With rVV10, we obtain for As2 O1 S1 Se1 (P1, No. 1) (biaxial ε_∥ = -2.4%, (010) plane) an E_strain of 2.560 meV per atom and a mean in-plane normal stress in the tension-positive convention of -0.820 GPa.
With SevenNet-l3i5 (machine-learned potential), we obtain for the indium sulfide In2S3 (Imm2, No. 44) (+2% [100] uniaxial strain) an E_strain of 1.750 meV per atom and an axial stress under uniaxial loading (tensile positive) of 0.988 GPa.
With GFN1-xTB (tight binding), we obtain for Ga5 P4 Sb1 (Imm2, No. 44) (biaxial ε_∥ = -0.5%, (100) plane) an E_strain of 0.504 meV per atom and a mean in-plane normal stress in the tension-positive convention of -0.693 GPa.
With GGA-PBEsol, we obtain for Al1 As1 In1 P1 (Pmm2, No. 25) (biaxial ε_∥ = +2%, (001) plane) an E_strain of 5.509 meV per atom and a mean in-plane normal stress in the tension-positive convention of 1.822 GPa.
Calculations on As1 Ga2 Sb1 (Cm, No. 8) (-1.5% [100] uniaxial strain) with DFT-LDA yield an E_strain of 2.005 meV per atom and an axial stress under uniaxial loading (tensile positive) of -1.736 GPa.
Calculations on As2 In5 P2 Sb1 (Cm, No. 8) (+1.6% [100] uniaxial strain) with r²SCAN yield an E_strain of 2.071 meV per atom and an axial stress under uniaxial loading (tensile positive) of 1.451 GPa.
With SevenNet-l3i5 (machine-learned potential), we obtain for MgPt2In intermetallic (I4/mmm, No. 139) (biaxial ε_∥ = +1.5%, (001) plane) an E_strain of 3.032 meV per atom and a mean in-plane normal stress in the tension-positive convention of 1.808 GPa.
Calculations on CaSc2ZrO6 (R3) (+2.4% shear strain between [11-20] and [0001]) with r²SCAN yield an E_strain of 1.678 meV per atom and a shearing stress of 1.791 GPa.
Calculations on MgTiIrGa intermetallic (F-43m, No. 216) (+1% [111] uniaxial strain) with GGA-PBEsol yield an E_strain of 1.099 meV per atom and an axial stress under uniaxial loading (tensile positive) of 2.644 GPa.
With PET-OMat-S (machine-learned potential), we obtain for InBi (P4/nmm) (+2.25% shear strain between [100] and [001]) an E_strain of 0.897 meV per atom and a shearing stress of 0.401 GPa.
Calculations on GeSi7 (P-4m2) (+4.5% biaxial strain in the (001) plane, other dimensions held) with PET-OMat-S (machine-learned potential) yield an E_strain of 47.06 meV per atom and a mean in-plane normal stress in the tension-positive convention of 7.340 GPa.
With HSE, we obtain for the lead cadmium telluride Pb3CdTe4 (Pmmm, No. 47) (biaxial ε_∥ = -2%, (001) plane) (remark: doubtful) an E_strain of 7.323 meV per atom.
With PET-MAD-S 1.6 (machine-learned potential), we obtain for C1 Mg1 N2 (R-3m, No. 166) (biaxial ε_∥ = -1%, (11-20) plane) an E_strain of 1.999 meV per atom and a mean in-plane normal stress in the tension-positive convention of -2.977 GPa.
Calculations on MgMnPt2 intermetallic (Pmmm, No. 47) (+2.25% [110] uniaxial strain) with r²SCAN (remark: doubtful) yield an E_strain of 3.208 meV per atom.
Calculations on La2 Mg1 O6 Si1 (I4/m, No. 87) (biaxial ε_∥ = -1.2%, (001) plane) with mBEEF yield an E_strain of 3.718 meV per atom and a mean in-plane normal stress in the tension-positive convention of -4.234 GPa.
Calculations on Br2 Cl1 In1 Mg1 (P4/mmm, No. 123) (+3% strain along [110], no Poisson relaxation) with GGA-PBEsol yield an E_strain of 3.448 meV per atom and an axial stress under uniaxial loading (tensile positive) of 1.400 GPa.